Compound & Space group & Theory & Theoretical band gap [eV] \\
\hline
iron thiogallate (FeGa$_2$S$_4$) & I$\bar{4}$, No. 82 & r²SCAN & 0.65 \\
Co$_2$CaSiC & Cmcm, No. 63 & HSE06 & 0.00 \\